formula	space group	system	theory	remark	effective mass of electrons [m_e]
YScO4	Cm, monoclinic	-	HSE06	-	1.35
Cs4Li3AgTi2Te8	C2, monoclinic	-	r2SCAN	-	2.04
YTaN2O	P4mm	-	LAK	-	0.35
Ag2AlGaO4	C2/m	-	PBEsol	-	0.39
Sr2HfPtO6	C2/m, monoclinic	-	mBJ	doubtful	0.50
C18H10Cl2O2S2	P-1	-	r2SCAN+D3(BJ)	doubtful	5.53
RbKCu2C4	P-4m2	at 2 GPa	r2SCAN	-	0.36
TlGaF6	R-3, rhombohedral	-	HSE06	-	0.54
Ba2LaSbO6	R-3, rhombohedral	-1.5% (0001) biaxial strain	rSCAN	-	0.66
RbKLu2P2O	I4mm, tetragonal	-	r2SCAN	doubtful	0.35
Li3ClI2	Imm2, orthorhombic	-	r2SCAN	doubtful	0.42
carbon ditelluride	Pbcn, orthorhombic	-	r2SCAN+D3(BJ)	doubtful	0.70